DFT results

PtMoW2Te8 (Pm, #6) / r2SCAN+D3(BJ) / density of states within about 0.4 eV of the Fermi level 0.433 states/eV per atom
niobium disulfide (NbS2), 2D sheet / GFN1-xTB (tight binding) / density of states within about 0.4 eV of the Fermi level 0.906 states/eV per atom
BiY2O2 (I4/mmm, #139), biaxially strained by -0.75% in the ordered crystal's own (001) plane / r2SCAN / density of states within about 0.4 eV of the Fermi level 0.113 states/eV per atom
ordered Rb0.5K0.5WO3 (Fm-3m, #225) / PBEsol / density of states within about 0.4 eV of the Fermi level 0.200 states/eV per atom / shear modulus (Hill average) 134.3 GPa / Young's modulus (Hill average) 334.6 GPa / highest zone-centre vibration of the computed cell 805.1 cm⁻¹ / Poisson's ratio (Hill average) 0.245 / longitudinal speed of sound in a polycrystal 7.051 km/s
Nb2TaHfN4 (P3m1, #156), neutral Ta_Hf center, supercell of 32 atoms / AM05 / density of states within about 0.4 eV of the Fermi level 0.255 states/eV per atom
Ti2CGe MAX phase (P63/mmc), Al substituting for Ge, 12.5% Al / LAK / density of states within about 0.4 eV of the Fermi level 0.371 states/eV per atom
NbTiTa2B4 (P2/m, #10) / WC / density of states within about 0.4 eV of the Fermi level 0.242 states/eV per atom
TaMoSTe3 (P3m1, #156) / r2SCAN+rVV10 (remark: doubtful) / density of states within about 0.4 eV of the Fermi level 0.466 states/eV per atom